Simulation summary

O-covered Ir(111) (0.25 ML, fcc sites, 2×2), surface Ir atom (bonded to H, O and 9 Ir; 1.2 Å below the adsorbate-free surface's top heavy atom; one of 2 alike) beside reacted SiH3(NMe2) (split into C2H7NSi (on Ir and O), H (on Ir) and OH (with O from the slab, with no bond to the surface)), coverage 0.98 × 10¹⁴ cm⁻² | r²SCAN+rVV10 (remark: other products may be lower) | bond distance R(Ir–H) 1.91 Å | bond distance R(Ir–O) 2.05 Å | smallest bond length d(Ir–Ir) 2.64 Å | longest Ir–Ir bond 2.82 Å